Computed values

1. potassium metaborate [R-3c, No. 167]: DFT (r2SCAN) m_e* (DOS) 0.59 m_e, conduction band effective density of states N_c at 300 K 1.1e+19 cm⁻³, energy offset of the second conduction band from the first 2.16 eV, effective mass of holes 3.7 m_e, hole density-of-states effective mass 3.9 m_e, N_V (300 K) 1.9e+20 cm⁻³
2. C7H7NS4W [P-1]: r²SCAN+rVV10 m_e* (DOS) 5.0 m_e, conduction band effective density of states N_c at 300 K 2.8e+20 cm⁻³, energy offset of the second conduction band from the first 0.75 eV, effective mass of holes 7.5 m_e, hole density-of-states effective mass 6.0 m_e, N_V (300 K) 3.7e+20 cm⁻³
3. CaScIO6 [P-31c, No. 163]: DFT (r2SCAN) m_e* (DOS) 0.91 m_e, conduction band effective density of states N_c at 300 K 2.2e+19 cm⁻³, energy offset of the second conduction band from the first 0.13 eV, effective mass of holes 6.9 m_e, hole density-of-states effective mass 12 m_e, N_V (300 K) 1.1e+21 cm⁻³
4. Cu2MnTe2 [F-43m, No. 216]: DFT (r2SCAN) m_e* (DOS) 4.6 m_e, conduction band effective density of states N_c at 300 K 2.5e+20 cm⁻³, gap to the next-higher conduction band in the same spin channel 0.00 eV, effective mass of holes 0.50 m_e, hole density-of-states effective mass 1.3 m_e, N_V (300 K) 3.8e+19 cm⁻³
5. LuUO4 [R-3m, No. 166]: r²SCAN+U m_e* (DOS) 8.8 m_e, conduction band effective density of states N_c at 300 K 6.5e+20 cm⁻³, gap to the next-higher conduction band in the same spin channel 0.01 eV, effective mass of holes 6.3 m_e, hole density-of-states effective mass 8.2 m_e, N_V (300 K) 5.9e+20 cm⁻³
6. Fr2CrF5 [P4/mmm, No. 123]: r²SCAN+U m_e* (DOS) 4.9 m_e, conduction band effective density of states N_c at 300 K 2.7e+20 cm⁻³, gap to the next-higher conduction band in the same spin channel 1.05 eV, effective mass of holes 15 m_e, hole density-of-states effective mass 8.5 m_e, N_V (300 K) 6.3e+20 cm⁻³
7. Ti2CoRhBi2 [Pm, No. 6]: DFT (r2SCAN) m_e* (DOS) 2.5 m_e, conduction band effective density of states N_c at 300 K 9.9e+19 cm⁻³, energy offset of the second conduction band from the first 0.10 eV, effective mass of holes 1.2 m_e, hole density-of-states effective mass 1.7 m_e, N_V (300 K) 5.4e+19 cm⁻³
8. Cs2CoO3 [Cmce, No. 64]: r²SCAN+U m_e* (DOS) 18 m_e, conduction band effective density of states N_c at 300 K 1.9e+21 cm⁻³, gap to the next-higher conduction band in the same spin channel 0.00 eV, effective mass of holes 32 m_e, hole density-of-states effective mass 24 m_e, N_V (300 K) 2.9e+21 cm⁻³
9. Gd3ONTe2 [Pnma, No. 62]: DFT (r2SCAN) m_e* (DOS) 3.6 m_e, conduction band effective density of states N_c at 300 K 1.7e+20 cm⁻³, gap to the next-higher conduction band in the same spin channel 0.00 eV, effective mass of holes 0.48 m_e, hole density-of-states effective mass 1.4 m_e, N_V (300 K) 4e+19 cm⁻³
10. Na3Fe2S4 [Pnma, No. 62]: DFT (r2SCAN) m_e* (DOS) 6.5 m_e, conduction band effective density of states N_c at 300 K 4.1e+20 cm⁻³, gap to the next-higher conduction band in the same spin channel 0.00 eV, effective mass of holes 8.7 m_e, hole density-of-states effective mass 10 m_e, N_V (300 K) 8.2e+20 cm⁻³
11. Rb3SmY2S6 [C2/m]: r²SCAN+rVV10 m_e* (DOS) 1.4 m_e, conduction band effective density of states N_c at 300 K 4e+19 cm⁻³, energy offset of the second conduction band from the first 0.46 eV, effective mass of holes 0.95 m_e, hole density-of-states effective mass 1.8 m_e, N_V (300 K) 6e+19 cm⁻³
12. Ca2MoO4F [C2/m]: r²SCAN+U m_e* (DOS) 21 m_e, conduction band effective density of states N_c at 300 K 2.4e+21 cm⁻³, gap to the next-higher conduction band in the same spin channel 0.19 eV, effective mass of holes 4.1 m_e, hole density-of-states effective mass 9.4 m_e, N_V (300 K) 7.3e+20 cm⁻³
13. RbLiBaF4 [Cmcm, No. 63]: DFT (r2SCAN) m_e* (DOS) 0.67 m_e, conduction band effective density of states N_c at 300 K 1.4e+19 cm⁻³, energy offset of the second conduction band from the first 0.29 eV, effective mass of holes 4.5 m_e, hole density-of-states effective mass 7.4 m_e, N_V (300 K) 5e+20 cm⁻³
14. Zn2(BO3)Cl [R-3c, No. 167]: DFT (r2SCAN) m_e* (DOS) 0.49 m_e, conduction band effective density of states N_c at 300 K 8.6e+18 cm⁻³, energy offset of the second conduction band from the first 1.35 eV, effective mass of holes 2.3 m_e, hole density-of-states effective mass 7.9 m_e, N_V (300 K) 5.6e+20 cm⁻³
15. C24H22Mn3N28 [C2, No. 5]: r²SCAN+rVV10 m_e* (DOS) 6.2 m_e, conduction band effective density of states N_c at 300 K 3.8e+20 cm⁻³, gap to the next-higher conduction band in the same spin channel 0.14 eV, energy of the opposite-spin conduction band minimum above the CBM 0.04 eV, effective mass of holes 32 m_e, hole density-of-states effective mass 6.9 m_e
16. PuNbO6 [R-3]: DFT (r2SCAN) m_e* (DOS) 2.6 m_e, conduction band effective density of states N_c at 300 K 1.1e+20 cm⁻³, gap to the next-higher conduction band in the same spin channel 0.00 eV, effective mass of holes 2.0 m_e, hole density-of-states effective mass 7.0 m_e, N_V (300 K) 4.6e+20 cm⁻³
17. K3Nd2HoO6 [C2/m]: DFT (r2SCAN) m_e* (DOS) 1.4 m_e, conduction band effective density of states N_c at 300 K 4.1e+19 cm⁻³, energy offset of the second conduction band from the first 0.65 eV, effective mass of holes 3.5 m_e, hole density-of-states effective mass 6.5 m_e, N_V (300 K) 4.1e+20 cm⁻³
18. Na4BaBi2 [R-3m, No. 166]: r²SCAN+rVV10 m_e* (DOS) 0.078 m_e, conduction band effective density of states N_c at 300 K 5.5e+17 cm⁻³, energy offset of the second conduction band from the first 1.48 eV, effective mass of holes 0.64 m_e, hole density-of-states effective mass 2.0 m_e, N_V (300 K) 7.2e+19 cm⁻³
19. cesium silver antimony chloride double perovskite: r²SCAN+rVV10 m_e* (DOS) 0.93 m_e, conduction band effective density of states N_c at 300 K 2.2e+19 cm⁻³, energy offset of the second conduction band from the first 1.87 eV, effective mass of holes 0.42 m_e, hole density-of-states effective mass 1.1 m_e, N_V (300 K) 3e+19 cm⁻³
20. BaSm2NiO5 [Immm]: r²SCAN+U m_e* (DOS) 0.87 m_e, conduction band effective density of states N_c at 300 K 2e+19 cm⁻³, gap to the next-higher conduction band in the same spin channel 0.87 eV, effective mass of holes 1.8 m_e, hole density-of-states effective mass 4.0 m_e, N_V (300 K) 2e+20 cm⁻³
21. CsNpSeS [P-3m1, No. 164]: r²SCAN+rVV10 m_e* (DOS) 0.60 m_e, conduction band effective density of states N_c at 300 K 1.2e+19 cm⁻³, gap to the next-higher conduction band in the same spin channel 0.25 eV, energy of the opposite-spin conduction band minimum above the CBM 0.44 eV, effective mass of holes 0.79 m_e, hole density-of-states effective mass 1.2 m_e
22. CsCeIn2I6 [R3]: r²SCAN+U m_e* (DOS) 29 m_e, conduction band effective density of states N_c at 300 K 3.9e+21 cm⁻³, gap to the next-higher conduction band in the same spin channel 0.00 eV, energy of the opposite-spin conduction band minimum above the CBM 0.89 eV, effective mass of holes 0.74 m_e, hole density-of-states effective mass 0.63 m_e
23. Mo3Te4Se2 [P-6m2, No. 187]: r²SCAN+rVV10 m_e* (DOS) 1.5 m_e, conduction band effective density of states N_c at 300 K 4.4e+19 cm⁻³, energy offset of the second conduction band from the first 0.89 eV, effective mass of holes 1.3 m_e, hole density-of-states effective mass 2.2 m_e, N_V (300 K) 8.4e+19 cm⁻³
24. NiCo(PO4)2 [P2_1/m, No. 11]: r²SCAN+U m_e* (DOS) 4.3 m_e, conduction band effective density of states N_c at 300 K 2.2e+20 cm⁻³, gap to the next-higher conduction band in the same spin channel 0.00 eV, effective mass of holes 12 m_e, hole density-of-states effective mass 12 m_e, N_V (300 K) 1e+21 cm⁻³